Calculated properties

We ran RPBE on tetragonal TbCuSb2 in No. 129 and found that its adsorption energy of Cl by RPBE is -1.77 eV.
We ran r2SCAN on trigonal Ba8Ti3Nb4O24 in No. 156 and found that its volume is 14 Å³ per atom.
We ran the study of doping limits (r2SCAN, against HSE06's band edges) on tetragonal AgCd2InS4 in No. 121 and found that its n-type doping limit below the conduction-band bottom is 0.05 eV and its p-type doping limit above the valence-band top is 0.67 eV.
When the (110) surface of orthorhombic AgMg2AlSe4 in No. 31 is calculated with r2SCAN, the ionization potential is 6.1 eV.